Calculated properties

compound  space group  functional  hole effective mass (harmonic mean over directions) [m_e]  arithmetic mean of the Voigt and Reuss shear moduli [GPa]  aggregate Young's modulus Y (VRH) [GPa]  elastic constant C$_{11}$ [GPa]  elastic constant C$_{12}$ [GPa]
rhombohedral RbBrCl$_{2}$  R-3m, rhombohedral  PBEsol  1.792  6.13  15.96  22.21  10.91